DFT results

[r²SCAN-D4/SMD//B3LYP-D4 with 12 explicit outer waters] the aqueous equilibrium [WOF3(OH)(H2O)] + HF ⇌ [WOF4(H2O)] + H2O (remark: not checked against measurements, and ωB97M-V/SMD's mean absolute error on binding constants is 1.8 log units): log K value for the reaction at 25 °C = -6.7